Calculated properties

According to r²SCAN+U shifted to the HSE06 gap, LiAc3Mn2O9 (P-3m1) has a photon energy at which the direct absorption coefficient reaches 1 μm⁻¹ of 4.18 eV, a theoretical absorption edge offset above Eg of 0.44 eV, a photon energy at which the direct absorption coefficient reaches 10 μm⁻¹ of 4.26 eV, a direct absorption coefficient at 589 nm of 0.00 per μm and an ideal solar cell efficiency for a 0.5 μm thick absorber with direct absorption only of 0.0 %.
At the r²SCAN shifted to the HSE06 gap level, SrLaAl3O7 (Cmm2) shows a photon energy at which the direct absorption coefficient reaches 1 μm⁻¹ of 6.34 eV, a theoretical absorption edge offset above Eg of 0.24 eV, a photon energy at which the direct absorption coefficient reaches 10 μm⁻¹ of 6.92 eV, a direct absorption coefficient at 589 nm of 0.00 per μm and an ideal solar cell efficiency for a 0.5 μm thick absorber with direct absorption only of 0.0 %.